Ti2Ta2Ru2Co3Ni3 [R3m], 1 + 1 superlattice
functional: PBEsol
atomic volume: 12.8 Å³ per atom

KRbInCuCl₆ [R-3m, No. 166], 2 + 2 superlattice
functional: r2SCAN
heat of formation: -1.58 eV atom⁻¹

Zr₂Ti₂Ag [Cmmm, No. 65], 1 + 1 superlattice
functional: HSEsol
computed E_gap: 0.00 eV

CdHgTe₂ [P4/nmm, No. 129], 2 + 2 superlattice
functional: r2SCAN
atomic volume: 28.5 Å³ per atom

Hf₃Zr₃Pt₄Ni₂ [Pm, No. 6], 1 + 1 superlattice
functional: r2SCAN
atomic volume: 18.1 Å³ per atom

Ti₄Ni₃Pt₃ [C2/m, No. 12], 2 + 2 superlattice
functional: PBEsol
heat of formation: -0.67 eV atom⁻¹

W₂IrPt [Pmm2, No. 25], 3 + 3 superlattice
functional: SevenNet-0 (machine-learned potential)
heat of formation: -0.38 eV atom⁻¹

YLa3O [Pm-3m]
functional: PBEsol
heat of formation: -1.19 eV atom⁻¹

full-Heusler FeCo₂Si
functional: r2SCAN-L
net magnetic moment μ: 1.41 Bohr magnetons per atom
experiment: saturation moment per atom = 1.5 μB (L2_1 Heusler)

3R-TaS2 [R3m]
functional: SCAN+rVV10
DOS within ~0.4 eV of EF: 0.609 states/eV per atom

Zr₂V₃W [R-3m, No. 166]
functional: r2SCAN
heat of formation: -0.01 eV atom⁻¹

YNi₂Ge₂ [P4/nmm, No. 129]
functional: r2SCAN+rVV10
computed E_gap: 0.00 eV